{"compound": "SnZrSSe₃", "space_group": "Pm", "method": "r2SCAN+D3(BJ)", "energy of formation [eV/atom]": -1.01}